{"formula": "zircon (ZrSiO₄)", "case": "rhenium-on-zirconium substitution", "xc": "r2SCAN with HSE06 band edges", "remark": "spin-orbit coupling matters here, and is left out; less sure for a partly filled d or f shell; a charge may not be stable; the carriers may be the host's own; the host's gap may be too narrow", "(3-/2-) triple acceptor level above the valence band [eV]": 6.31, "(3-/2-) triple acceptor level below the conduction band [eV]": 0.13}
{"formula": "zinc-blende ZnS", "sg": "F4̄3m", "case": "lithium interstitial", "xc": "DD-RSH-CAM + a hydrogenic model with r2SCAN's band mass", "remark": "a lower state may be missing; this method missed its lab check", "(0/+) donor level above the valence band [eV]": 4.06, "(0/+) donor level below the conduction band [eV]": 0.04}
{"formula": "zinc-blende Si₀.₅Ge₀.₅", "sg": "F4̄3m", "case": "complex of an antimony-on-silicon substitution and a silicon vacancy defect, an ordered alloy, net spin 0 μB at charge +1 and 1 μB at charge 0", "xc": "DD-r2SCAN", "remark": "the same atoms are lower as another defect; the spin is unsure", "(0/+) donor level above the valence band [eV]": 0.22, "(0/+) donor level below the conduction band [eV]": 0.88}
{"formula": "monoclinic hafnium oxide", "case": "complex of a silicon-on-hafnium substitution and an oxygen vacancy defect, on the O site with 3 Hf neighbours at a mean 2.08 Å, net spin 1 μB at charge +1 and 0 μB at charge 0, in a metastable form at charge 0", "xc": "r²SCAN", "remark": "one charge is never the lowest (negative U); this method missed its lab check", "(0/+) donor level above the valence band [eV]": 3.76, "(0/+) donor level below the conduction band [eV]": 0.83}
{"formula": "zinc-blende boron phosphide", "sg": "F4̄3m", "case": "platinum interstitial", "xc": "G0W0 from r2SCAN + r2SCAN relaxation energies", "remark": "a lower state may be missing; spin-orbit coupling matters here, and is left out; less sure for a partly filled d or f shell; a charge may not be stable; an unsure finite-size correction; not converged with the cell's size; not checked against measurements", "(+/2+) double donor level above the valence band [eV]": 0.13}
{"formula": "CdTe (cadmium telluride)", "case": "silicon interstitial", "xc": "HSE", "remark": "a charge may not be stable; a lower state may be missing; the guest may have taken a host atom's site; spin-orbit coupling matters here, and is left out; this method missed its lab check", "(2+/4+) transition level above the valence band [eV]": 0.06, "(2+/4+) transition level below the conduction band [eV]": 1.52}
{"formula": "MgZn7Se8", "sg": "F-43m", "case": "Cr on Zn's site, an ordered alloy, on the 4b site with 4 Se neighbours at a mean 2.47 Å", "xc": "DD-RSH-CAM", "remark": "less sure for a partly filled d or f shell; this method missed its lab check", "(0/+) donor level above the valence band [eV]": 0.38, "(0/+) donor level below the conduction band [eV]": 2.82, "(-/0) acceptor level above the valence band [eV]": 2.91, "(-/0) acceptor level below the conduction band [eV]": 0.29}
{"formula": "an extra Ru atom in amorphous GeSe", "case": "mean over cells' lowest sites", "xc": "r²SCAN", "remark": "not checked against measurements; a learned potential made the glass; charge or spin leaves the guest in some cells; inside a band", "(3+/4+) transition level above the valence band [eV]": -0.19, "(2+/3+) triple donor level above the valence band [eV]": -0.01}